rev-vdW-DF2 gives solid Hf(BH4)4 (molecular crystal, space group P-43m, 1 formula unit per primitive cell, hypothetical packing copied from the Zr analogue) (remark: the crystal has an imaginary mode) a mean Hf-B bond length of 2.285 Å, a shortest H···H contact between neighboring molecules of 2.48 Å, a shortest intermolecular boron–hydrogen contact distance of 3.28 Å and a shortest B···B contact between neighboring molecules of 4.10 Å.